Zr2Ru3Si [R-3m] was studied in HSE06, where its mean density of states in a window of roughly ±0.2 eV centred on EF equals 0.748 states/eV per atom.
Within HSE06, tetragonal Pb2C [I-4m2] (remark: doubtful) is found to have a mean density of states in a window of roughly ±0.2 eV centred on EF of 0.403 states/eV per atom.
Within r2SCAN, tetragonal Nb5Mo3 [P4/mmm] (at 6 GPa) is found to have a mean density of states in a window of roughly ±0.2 eV centred on EF of 0.711 states/eV per atom.
hexagonal Y3AgZn3Si2 [P-62m] was studied in r2SCAN, where its mean density of states in a window of roughly ±0.2 eV centred on EF equals 0.240 states/eV per atom.
Within HSE03+SOC, TaTi5Rh2 [P-4m2] is found to have a mean density of states in a window of roughly ±0.2 eV centred on EF of 1.050 states/eV per atom.
Within WC, tetragonal MoIr2Ga [P4/mmm] is found to have a mean density of states in a window of roughly ±0.2 eV centred on EF of 0.419 states/eV per atom and a ⟨vF⟩ of 5.920 10⁵ m/s.
Within WC, Al3Pt [Pm-3m] is found to have a mean density of states in a window of roughly ±0.2 eV centred on EF of 0.437 states/eV per atom and a ⟨vF⟩ of 6.778 10⁵ m/s.
Within r2SCAN, tetragonal La2NiGaC [P4/mmm] is found to have a mean density of states in a window of roughly ±0.2 eV centred on EF of 0.798 states/eV per atom, an unscreened plasma energy averaged over polarisation directions of 3.619 eV, an in-plane Drude plasma frequency of 3.188 eV, an intraband plasma energy for polarisation parallel to the c axis of 4.355 eV, a mean ρ0 × λ over crystal directions of 16.20 10⁻¹⁶ Ω m² and a ρ0λ within the basal plane of 21.39 10⁻¹⁶ Ω m².
BaPt3B2 [P6/mmm] was studied in LDA, where its mean density of states in a window of roughly ±0.2 eV centred on EF equals 0.462 states/eV per atom.
Within optB86b-vdW, TiZrGe [Ima2] (on the lattice of TiNbGe) is found to have a mean density of states in a window of roughly ±0.2 eV centred on EF of 0.553 states/eV per atom.
tetragonal ScTiP [P4/nmm] was studied in r2SCAN, where its mean density of states in a window of roughly ±0.2 eV centred on EF equals 0.857 states/eV per atom, its unscreened plasma energy averaged over polarisation directions equals 3.303 eV, its in-plane Drude plasma frequency equals 3.741 eV, its intraband plasma energy for polarisation parallel to the c axis equals 2.175 eV, its mean ρ0 × λ over crystal directions equals 12.84 10⁻¹⁶ Ω m² and its ρ0λ within the basal plane equals 10.15 10⁻¹⁶ Ω m².
Within PBEsol, trigonal CdSbAs [P3m1] is found to have a mean density of states in a window of roughly ±0.2 eV centred on EF of 0.373 states/eV per atom, a ⟨vF⟩ of 8.606 10⁵ m/s, a Hill-averaged shear modulus GH of 23.64 GPa, a VRH-averaged elastic modulus E of 61.92 GPa, a C11 of 89.78 GPa and a C12 of 28.90 GPa.
Pt4CuAl3 [P4/mmm] was studied in HSE06, where its mean density of states in a window of roughly ±0.2 eV centred on EF equals 0.201 states/eV per atom.
Within r2SCAN+rVV10, trigonal RuIr [P3m1] is found to have a mean density of states in a window of roughly ±0.2 eV centred on EF of 0.843 states/eV per atom.
Within optB88-vdW, tetragonal SrAuCuSi2 [I-4m2] (-0.8% uniaxial strain along [001]) is found to have a mean density of states in a window of roughly ±0.2 eV centred on EF of 0.320 states/eV per atom, an energy difference ΔE with respect to the unstrained lattice of 0.433 meV per atom and a σ (uniaxial, tension positive) of -0.880 GPa.
Within AM05, tetragonal CaZn2In [P4/mmm] is found to have a mean density of states in a window of roughly ±0.2 eV centred on EF of 0.519 states/eV per atom.
Within r2SCAN, orthorhombic Ni2AgAl3 [Cmmm] is found to have a mean density of states in a window of roughly ±0.2 eV centred on EF of 0.293 states/eV per atom.
HfZr3Pd2 [P4mm] was studied in r2SCAN, where its mean density of states in a window of roughly ±0.2 eV centred on EF equals 0.644 states/eV per atom, its unscreened plasma energy averaged over polarisation directions equals 4.452 eV, its in-plane Drude plasma frequency equals 4.657 eV, its intraband plasma energy for polarisation parallel to the c axis equals 4.010 eV, its mean ρ0 × λ over crystal directions equals 12.93 10⁻¹⁶ Ω m² and its ρ0λ within the basal plane equals 12.05 10⁻¹⁶ Ω m².
orthorhombic Cu2Pt [Cmcm] was studied in HSE06, where its mean density of states in a window of roughly ±0.2 eV centred on EF equals 0.186 states/eV per atom.
Within r2SCAN+rVV10, Sn3GeSi2 [Imm2] is found to have a mean density of states in a window of roughly ±0.2 eV centred on EF of 0.026 states/eV per atom.
Within r2SCAN, orthorhombic Lu2AlSi2 [Immm] (on the lattice of Hf2AlSi2) is found to have a mean density of states in a window of roughly ±0.2 eV centred on EF of 0.396 states/eV per atom, an unscreened plasma energy averaged over polarisation directions of 4.799 eV and a mean ρ0 × λ over crystal directions of 13.80 10⁻¹⁶ Ω m².
trigonal MgYAlSi2 [P3m1] was studied in HSE06, where its mean density of states in a window of roughly ±0.2 eV centred on EF equals 0.119 states/eV per atom, its Hill-averaged shear modulus GH equals 52.52 GPa, its VRH-averaged elastic modulus E equals 127.5 GPa, its C11 equals 145.7 GPa, its C12 equals 47.88 GPa and its C13 equals 37.57 GPa.
Within HSE06, orthorhombic Sr2Ag2Al [Immm] is found to have a mean density of states in a window of roughly ±0.2 eV centred on EF of 0.451 states/eV per atom, a Hill-averaged shear modulus GH of 16.35 GPa, a VRH-averaged elastic modulus E of 42.76 GPa, a ν_VRH of 0.308, a longitudinal acoustic velocity (polycrystalline average) of 3.440 km s⁻¹ and a polycrystalline transverse sound velocity of 1.812 km s⁻¹.
Within mBEEF, trigonal ScLaPt2Al2 [P-3m1] is found to have a mean density of states in a window of roughly ±0.2 eV centred on EF of 0.729 states/eV per atom.
monoclinic Ag2Cu3Al2 [C2/m] (-2% uniaxial strain along [001]) was studied in vdW-DF, where its mean density of states in a window of roughly ±0.2 eV centred on EF equals 0.270 states/eV per atom, its energy difference ΔE with respect to the unstrained lattice equals 0.584 meV per atom and its σ (uniaxial, tension positive) equals -0.310 GPa.
Within PBEsol+SOC, BaPtSn3 [I4mm] is found to have a mean density of states in a window of roughly ±0.2 eV centred on EF of 0.339 states/eV per atom.
cubic MnAu2Ga [Fm-3m] was studied in r2SCAN+rVV10, where its mean density of states in a window of roughly ±0.2 eV centred on EF equals 0.361 states/eV per atom, its ⟨vF⟩ equals 9.370 10⁵ m/s, its electron spin polarization in an energy window around EF equals -22.85 % and its maximum spin magnetic moment on a single atom equals 4.205 μ_B.
Within r2SCAN, Sn3InO [Pm-3m] (+1% biaxial strain in the (001) plane) is found to have a mean density of states in a window of roughly ±0.2 eV centred on EF of 0.386 states/eV per atom, an energy difference ΔE with respect to the unstrained lattice of 1.451 meV per atom and a mean in-plane normal stress in the tension-positive convention of 1.039 GPa.
rhombohedral CaPd2Sn [R-3m] was studied in WC, where its mean density of states in a window of roughly ±0.2 eV centred on EF equals 0.504 states/eV per atom and its ⟨vF⟩ equals 7.089 10⁵ m/s.
La2NiZnSi2 [Pmm2] was studied in r2SCAN+rVV10, where its mean density of states in a window of roughly ±0.2 eV centred on EF equals 0.666 states/eV per atom.
Within HSE06, Co2HfSi2 [I4/mmm] (+1.5% biaxial strain in the (100) plane) is found to have a mean density of states in a window of roughly ±0.2 eV centred on EF of 0.290 states/eV per atom, an energy difference ΔE with respect to the unstrained lattice of 6.783 meV per atom and a mean in-plane normal stress in the tension-positive convention of 5.614 GPa.
Within OFR2, rhombohedral PtTe [R-3m] (-0.8% biaxial strain in the (0001) plane) is found to have a mean density of states in a window of roughly ±0.2 eV centred on EF of 0.467 states/eV per atom and a ⟨vF⟩ of 7.847 10⁵ m/s.